When Sr_Bi in bismuth oxytelluride (space group I4/mmm, no. 139) (1 of 10 replaced) is calculated with r2SCAN+D3(BJ)+SOC (remark: doubtful: it includes the strain energy of another functional's geometry), the substitution energy is -4.4 eV.
We ran DFT-HSE06 on vanadium incorporated on the tantalum sublattice (13-fold site) in Ta₃Mn (space group P4/mmm, no. 123) (1 of 24 replaced) (remark: doubtful: it includes the strain energy of another functional's geometry) and found that its substitution energy is 0.4 eV.